Task: estimate the r²SCAN result for Ta2CrMn2Fe (C2/m) (remark: doubtful).
Answer: ⟨dNN⟩ (Ta site, 16-fold coordination) 2.891 Å